Simulation summary

| Compound | Case | Theory | Remark | ¹⁷O quadrupolar coupling constant C_Q [MHz] | Asymmetry parameter of the nuclear quadrupole interaction |
|---|---|---|---|---|---|
| amorphous Ga-Zn oxide (Ga:Zn = 1:1) | O atom (bonded to 2 Ga and 1 Zn; 2.96 Å from the defect) at interstitial H (charge +1; as a hydroxyl; nearest metals Ga at 2.4 Å, Zn at 2.6 Å, Ga at 3.2 Å, Zn at 3.4 Å and Zn at 3.6 Å) | r²SCAN | such values missed their lab check; a learned potential made the glass; includes a lasting rearrangement of the glass | 5.18 | 0.07 |